Calculated properties

Task: estimate the DFT-PBEsol result for the V$_4$N$_3$(100) surface (I4/mmm) (6.1 Å film).
Answer: E$_{surf}$ 1.63 J m⁻²